Task: estimate the r2SCAN+rVV10 with HSE06 band edges result for K2MgH4(001) (I4/mmm) with a diyttrium carbide (10-14) (R-3m) overlayer (remark: this method failed a lab check: a barrier's change between two metals on one substrate).
Answer: Schottky barrier height for electrons 1.07 eV and Schottky barrier height for holes 3.53 eV

Task: estimate the HSE06+SOC result for In0.5Al0.5P/Si0.09375Ge0.90625 on GaAs(110).
Answer: VBO (In0.5Al0.5P relative to Si0.09375Ge0.90625) -1.295 eV, calculated bandgap of In0.5Al0.5P 2.168 eV and calculated bandgap of Si0.09375Ge0.90625 0.745 eV

Q: What does r2SCAN+rVV10 give for the zirconium nitride (100) (Fm-3m)/barium hydride chloride (001) (P4/nmm) interface?
A: The shortest interfacial contact distance is 2.92 angstrom and the interface dipole potential is -0.07 eV.

Q: What does r2SCAN+rVV10 with HSE06 band edges give for a Mo0.25W0.75S2/tungsten sulfoselenide van der Waals heterostructure (remark: this method failed a lab check: barrier for holes)?
A: The VBO (WSeS relative to Mo0.25W0.75S2) is 0.048 eV.

Task: estimate the HSE06+SOC result for the interface of MgS0.875Te0.125 with In0.25Ga0.75As, strained to GaAs (110).
Answer: VBO (MgS0.875Te0.125 relative to In0.25Ga0.75As) -1.770 eV, calculated bandgap of MgS0.875Te0.125 3.440 eV and calculated bandgap of In0.25Ga0.75As 0.976 eV

Q: What does HSE06+SOC give for the interface of zinc telluride with InAs0.625P0.25Sb0.125, strained to GaSb (110)?
A: The VBO (ZnTe relative to InAs0.625P0.25Sb0.125) is -0.173 eV, the calculated bandgap of ZnTe is 1.953 eV and the calculated bandgap of InAs0.625P0.25Sb0.125 is 0.309 eV.

Task: estimate the r2SCAN+rVV10 with HSE06 band edges result for Fm-3m La(100) on I4/mmm Sr3Ti2O7(001) (remark: this method failed a lab check: a barrier's change between two metals on one substrate).
Answer: Schottky barrier height for electrons 0.06 eV and Schottky barrier height for holes 3.39 eV

Task: estimate the r2SCAN with hybrid band edges result for amorphous Al0.9Nb0.1O1.6 on 4H-SiC (remark: a learned potential made the glass).
Answer: hole tunneling barrier 3.057 eV

Task: estimate the r2SCAN result for potassium in hexagonal close-packed cobalt at 800 K.
Answer: intergranular segregation free energy -1.589 eV, lowest site segregation energy ΔE_seg -1.469 eV and volume change per solute atom 14.211 Å3

Task: estimate the r2SCAN+rVV10 result for the lanthanum oxyfluoride (101) (P4/nmm)/ML indium monoselenide interface (remark: an idealized interface; this method failed its lab check).
Answer: high-frequency (clamped-ion) inverse interface capacitance 6.0 m²/F and interface contribution to EOT (frozen ions) 2.1 angstrom

Task: estimate the r2SCAN+rVV10 with HSE06 band edges result for P31c Si3N4(10-10) on Cmc21 Ca3Ti2O7(100).
Answer: VBO (Si3N4 relative to Ca3Ti2O7) 1.57 eV and CBO (Si3N4 relative to Ca3Ti2O7) 3.68 eV

Q: What does r2SCAN+rVV10 give for the NdSF(001) (P4/nmm)/magnesium oxide (100) (Fm-3m) interface?
A: The work of separation is 0.36 J m-2, the shortest interfacial contact distance is 3.03 angstrom and the interface dipole potential is 0.28 eV.

Task: estimate the r2SCAN+rVV10 with HSE06 band edges result for Ba2OTe(001) (P4/nmm) with a dysprosium oxide (110) (Ia-3) overlayer (remark: 4f levels left out).
Answer: VBO (Dy2O3 relative to Ba2OTe) -1.77 eV and CBO (Dy2O3 relative to Ba2OTe) 1.31 eV

Q: What does r2SCAN give for a Ti3Rh5 contact on aluminum nitride (0001)?
A: The interfacial energy is 2.30 J m-2.

Q: What does r2SCAN with HSE06 band edges give for the interface between crystalline Ti3VN4 and hafnium oxide (remark: a learned potential made the glass; doubtful)?
A: The Schottky barrier height for holes is 4.199 eV.

Task: estimate the r2SCAN with HSE06 band edges result for a ZrNi3 contact on germanium(110) (remark: this method failed its lab check).
Answer: Schottky barrier height for electrons 0.49 eV and Schottky barrier height for holes 0.17 eV

Task: estimate the r2SCAN+rVV10 result for the tantalum dioxide (100) (P4_2/mnm)/gallium nitride (11-20) (P6_3mc) interface.
Answer: shortest interfacial contact distance 1.85 angstrom and interface dipole potential 1.31 eV

Q: What does r2SCAN+rVV10 give for Fm-3m ErAs(100) on R-3m RbHoS2(0001)?
A: The shortest interfacial contact distance is 3.69 angstrom and the interface dipole potential is 2.27 eV.

Q: What does r2SCAN+rVV10 with HSE06 band edges give for aluminum nitride (10-10) (P6_3mc) with a LaCuO2(01-12) (R-3m) overlayer?
A: The VBO (LaCuO2 relative to AlN) is 0.27 eV and the CBO (LaCuO2 relative to AlN) is -1.56 eV.

Task: estimate the r2SCAN+rVV10 with HSE06 band edges result for lead selenide (100) (Fm-3m) with a thulium oxyiodide (001) (P4/nmm) overlayer (remark: 4f levels left out).
Answer: VBO (TmOI relative to PbSe) -2.27 eV

Q: What does r2SCAN+rVV10 with HSE06 band edges give for magnesium titanate (0001) (R-3) with a molybdenum diselenide (0001) (P6_3/mmc) overlayer?
A: The VBO (MoSe2 relative to MgTiO3) is 1.30 eV and the CBO (MoSe2 relative to MgTiO3) is -2.57 eV.

Task: estimate the r2SCAN+rVV10 with HSE06 band edges result for copper gallium diselenide (110) (I-42d) with a beryllium telluride (110) (F-43m) overlayer.
Answer: VBO (BeTe relative to CuGaSe2) 0.20 eV

Q: What does r2SCAN with HSE06 band edges give for the interface between crystalline technetium and hafnium oxide, interfacial oxygen 7 nm⁻² (remark: a learned potential made the glass; doubtful)?
A: The Schottky barrier height for holes is 2.975 eV.

Q: What does r2SCAN+rVV10 with HSE06 band edges give for AlInP2(100) (P-4m2) [zincblende (110)] with a hafnium oxide (110) (Fm-3m) overlayer?
A: The VBO (HfO2 relative to AlInP2) is -3.18 eV and the CBO (HfO2 relative to AlInP2) is 0.07 eV.

Q: What does r2SCAN+rVV10 with HSE06 band edges give for strontium bismuth tantalate (100) (Cmc2_1) with a magnesium selenide (100) (Fm-3m) overlayer?
A: The VBO (MgSe relative to SrBi2Ta2O9) is 1.85 eV and the CBO (MgSe relative to SrBi2Ta2O9) is 0.65 eV.

Task: estimate the r2SCAN+rVV10 result for Co(0001) on RuSi(110) (caesium chloride structure) (remark: this method failed its lab check).
Answer: work of separation 3.87 J m-2, W_adh (upper limit 2 × metal surface energy) 3.87 J m-2 and Young's contact angle 59 degrees

Task: estimate the r2SCAN+rVV10 with HSE06 band edges result for a tin diselenide/tin monosulfide van der Waals heterostructure (remark: unreliable, as it has next to no gap; this method failed a lab check: barrier for holes).
Answer: VBO (SnS relative to SnSe2) 0.817 eV

Task: estimate the r2SCAN+rVV10 result for the silica(001) (I-42d) (distorted by relaxation)/tungsten(100) (Im-3m) interface (remark: carriers leaked into the film; this method missed its lab check).
Answer: out-of-plane high-frequency dielectric constant of the film 2.25

Q: What does r2SCAN+rVV10 give for the Zr3GeO8(101) (I-42m)/aluminum(111) (Fm-3m) interface, which rearranged (remark: this method missed its lab check)?
A: The out-of-plane high-frequency dielectric constant of the film is 4.86.

Task: estimate the r2SCAN+rVV10 with dielectric-dependent hybrid r2SCAN band edges result for cadmium tin phosphide (101) (I-42d) with a zinc germanium arsenide (101) (I-42d) overlayer, lattice match 3 (remark: not checked against measurements).
Answer: VBO (ZnGeAs2 relative to CdSnP2) 0.45 eV and CBO (ZnGeAs2 relative to CdSnP2) 0.13 eV

Task: estimate the r2SCAN+rVV10 result for the zirconium germanate (001) (I4_1/a)/Si2CN4(100) (Aea2) interface.
Answer: work of separation 1.60 J m-2, shortest interfacial contact distance 1.65 angstrom and interface dipole potential -0.58 eV

Q: What does r2SCAN give for the interface between CoPb and zirconia (remark: a learned potential made the glass; this method failed a lab check: effective work function on HfO₂)?
A: The effective work function of the metal on the dielectric is 4.168 eV.